DFT (r2SCAN) gives CaNi4Sn in F-43m a formation enthalpy of -0.15 eV/atom.
hybrid DFT (HSE06) predicts that InHgMgCuS4 in I-4 has a formation enthalpy of -0.77 eV/atom.
DFT (PBEsol) gives Cr4UC4 in I4/m a formation enthalpy of -0.23 eV/atom.
DFT (r2SCAN) predicts that Al3Na3Sb4 in I-43d has a formation enthalpy of -0.26 eV/atom.
DFT (r2SCAN) predicts that CdRb2O2 in I4/mmm has a formation enthalpy of -1.20 eV/atom.
DFT (r2SCAN) gives YGeTe3 in P21/c a formation enthalpy of -0.82 eV/atom.
DFT (r2SCAN) predicts that Zr3AsN3 in P63/mcm has a formation enthalpy of -1.57 eV/atom.
r2SCAN+rVV10 gives MgAl2S4 in R-3m a formation enthalpy of -1.38 eV/atom.
r2SCAN+rVV10 predicts that MgZnO2 in Pmc21 has a formation enthalpy of -2.29 eV/atom.
DFT (r2SCAN) gives TaTiN3 in R3c a formation enthalpy of -1.34 eV/atom.
r2SCAN+rVV10 predicts that Ru2ScSi2 in I4/mmm has a formation enthalpy of -0.84 eV/atom.
DFT (r2SCAN) predicts that CdCu2SiO4 in I-42m has a formation enthalpy of -1.50 eV/atom.
DFT (r2SCAN) predicts that Ti13Sc3C8 in Pm-3m has a formation enthalpy of -0.67 eV/atom.
r2SCAN+rVV10 predicts that Cs2GeCl4 in Fmm2 has a formation enthalpy of -1.80 eV/atom.
DFT (r2SCAN) predicts that Au4Mg2Ba in I4/mmm has a formation enthalpy of -0.63 eV/atom.
DFT (r2SCAN) gives TlZr3Te2 in P4/mmm a formation enthalpy of -0.65 eV/atom.